{"formula": "Cd3Zn2SSe4", "sg": "Cm", "case": "neutral Se-site vacancy (VSe) (next to 3 Cd and 1 Zn), 30-atom cell", "xc": "HSE06 hybrid DFT", "calculated largest energy gap near the Fermi level [eV]": 1.845, "calculated HOMO-LUMO energy gap ΔEHL [eV]": 1.845}